[GGA-PBEsol] monoclinic ordered SrMgAuSi1.5Ge0.5 (#5): average DOS within approximately ±0.4 eV of the Fermi level = 0.236 states/eV per atom, GH = 46.73 GPa, E_VRH = 115.3 GPa, highest zone-center phonon frequency of the computed cell = 407.4 cm^-1, alloy formation enthalpy from the I-4m2 parent compounds SrMgAuSi2 and SrMgAuGe2 = -0.750 meV/atom, Poisson's ratio (Voigt–Reuss–Hill average) = 0.234
[HSEsol] trigonal HfZrSnC (#164): lowest ω_opt(Γ) (< 0 if imaginary) = 63.58 cm^-1
[PET-MAD-S 1.6+D3(BJ) (machine-learned potential)] rhombohedral Al7P3AsSb3 (#160): elastic constant C44 = 33.11 GPa, Poisson's ratio (Voigt–Reuss–Hill average) = 0.270, calculated Vickers hardness (empirical relation) = 5.415 GPa, polycrystalline longitudinal elastic wave velocity vl = 5.660 km/s, transverse elastic wave velocity in the polycrystal = 3.179 km/s, Debye temperature derived from elastic moduli = 364.4 K
[r²SCAN] rhombohedral RbIrS2 (#166): average DOS within approximately ±0.2 eV of the Fermi level = 0.299 states/eV per atom, mean magnitude of the group velocity on the Fermi surface = 2.441 10⁵ m/s